DFT results

DFT (PBEsol) predicts that random substitution of aluminum by ruthenium in Ru2Al3 (I4/mmm) (defect site fraction 6.0/100 overall, 10% on Al sites, spin-polarized with FM initial guess) has a typical nearest-neighbor distance d(Ru–Ru) of 2.67 Å, a typical shortest Ru–Al distance for each Ru atom of 2.51 Å and a typical nearest-neighbor distance d(Al–Al) of 2.70 Å.